- cyclo[C(CH2CH3)(SiI)CHCHCHCH] adsorbed on Ni/Si-terminated NiSi(111): rev-vdW-DF2 (remark: this method missed its lab check) reaction energy of formation from gaseous CH4, SiH4, HI and H2 4.17 eV
- SiH adsorbed on Si-terminated C54-TiSi2(111): optB88-vdW//rev-vdW-DF2 (remark: the same calculation in rev-vdW-DF2 missed its lab check) ΔE_form (ref. SiH4(g) and H2(g)) 0.01 eV
- interstitial F in amorphous InGaZnO4 of low density (5.24 g/cm³), at a site where it rests at charge -1 as a fluoride ion, with F bonded to Zn at 2.00 Å, Zn at 2.03 Å, Fermi level at the conduction band minimum, against ½F2: DFT-r2SCAN (remark: a learned potential made the glass; not checked against measurements; one site in one model) formation energy at charge -1 -3.30 eV
- Co(PF3)3 adsorbate on the Al/Co-terminated CoAl(110) facet: optB88-vdW//rev-vdW-DF2 (remark: the same calculation in rev-vdW-DF2 missed its lab check; some starts fell apart, so it may be short-lived) formation energy referenced to solid Co and gas-phase HF, PH3 and H2 -7.84 eV
- Rh(CH3C(O)CHC(CH2)O)(acac) adsorbed on Rh(111) precovered with 2.5 I per nm², 1.57 nm² cell, acac: acetylacetonate: optB88-vdW//rev-vdW-DF2 (remark: the same calculation in rev-vdW-DF2 missed its lab check on clean surfaces) formation energy referenced to solid Rh and gas-phase CH4, H2O and H2 8.75 eV, change in adsorption energy relative to the clean surface (positive = weaker binding) 0.17 eV
- Al(acac) adsorbed on Al/Ir-terminated IrAl(110), acac: acetylacetonate: r2SCAN+rVV10//rev-vdW-DF2 (remark: the same calculation in rev-vdW-DF2 missed its lab check) formation energy referenced to solid Al and gas-phase CH4, H2O and H2 1.95 eV
- CH3N(CH2)CHCH(CH3)O adspecies on the Si termination of NiSi2(111): r2SCAN+rVV10//rev-vdW-DF2 (remark: the same calculation in rev-vdW-DF2 missed its lab check) reaction energy of formation from gaseous CH4, NH3, H2O and H2 3.96 eV
- CFO adsorbed on the Cu(111) surface: RPBE//rev-vdW-DF2 (remark: the same calculation in rev-vdW-DF2 missed its lab check) reaction energy of formation from gaseous H2O, CH4, HF and H2 3.09 eV
- Co(iPr-amd) adsorbed on Co/Si-terminated CoSi(100), iPr-amd: N,N'-diisopropylacetamidinate: optB88-vdW//rev-vdW-DF2 (remark: the same calculation in rev-vdW-DF2 missed its lab check) formation energy referenced to solid Co and gas-phase CH4, NH3 and H2 5.22 eV
- W(C2H4)Br adsorbed on the W(110) surface: r2SCAN+rVV10//rev-vdW-DF2 (remark: the same calculation in rev-vdW-DF2 missed its lab check) formation energy referenced to solid W and gas-phase HBr, CH4 and H2 -0.78 eV
- Mo(NH)(PF3)2 adsorbed on Mo/N-terminated β-Mo2N(001): RPBE//rev-vdW-DF2 (remark: the same calculation in rev-vdW-DF2 missed its lab check) reaction energy of formation from solid molybdenum and the gases HF, PH3, NH3 and H2 -2.57 eV
- fluorine interstitial defect in a-In-Ga-O, In/Ga = 1/5, fluoride site at q = -1, F–Ga bond lengths 1.98 and 2.01 Å, Fermi level at the CBM, referenced to ½F2: DFT-r2SCAN (remark: a learned potential made the glass; not checked against measurements; one site in one model) formation energy at charge -1 -3.29 eV
- Ru(hfac)2 adsorbed on Ru(0001), hfac: hexafluoroacetylacetonate: RPBE//rev-vdW-DF2 (remark: the same calculation in rev-vdW-DF2 missed its lab check) reaction energy of formation from solid ruthenium and the gases H2O, CH4, HF and H2 23.91 eV
- interstitial H near the interface of Si0.5Ge0.5 on Si(001) with the Si0.5Ge0.5 coherently strained, 1.4 Å into the Si from interface 1, bonded to 2 Si at charge +1, bonded to 1 Si at charge -1, Fermi level at the VBM of Si0.5Ge0.5, against H2 molecules: DFT-HSE06 (remark: one site in one model; not checked against measurements) formation energy of the defect with charge q = +1 1.36 eV, formation energy of the defect with charge q = 0 1.82 eV, formation energy of the defect with charge q = -1 1.78 eV
- Al(N(CH3)3) adsorbed on Al-terminated γ-TiAl(110): optB88-vdW//rev-vdW-DF2 (remark: the same calculation in rev-vdW-DF2 missed its lab check) formation energy referenced to solid Al and gas-phase CH4, NH3 and H2 1.47 eV
- amorphous indium gallium zinc oxide (In:Ga:Zn = 5:1:3 in atomic ratio) with interstitial chlorine, at a site where it rests at charge -1 as a chloride ion, with Cl bonded to Zn at 2.49 Å, Zn at 2.72 Å, In at 2.74 Å, Fermi level at the conduction band minimum, against ½Cl2: DFT-r2SCAN (remark: a learned potential made the glass; not checked against measurements; one site in one model) formation energy at charge -1 -0.28 eV